crystal	space group	functional	formation energy [eV/atom]
Ni3In2Bi	P6/mmm	r2SCAN+rVV10	-0.1
HfZr3In2	P-3m1	PBEsol	-0.3
TiPdNiAu	I-4m2	r2SCAN	-0.5
Y2PtPdP2	P-6m2	PET-OMat-S (machine-learned potential)	-1.3
MgScTi2N	P4/mmm	PBEsol	-0.8
Sc6Al2CO	Fm-3m	HSE06	-1.2
CuZnHgBSe4	I-4	HSE06	-0.4
Ti3RuAl3Sn2	P-62m	r2SCAN	-0.4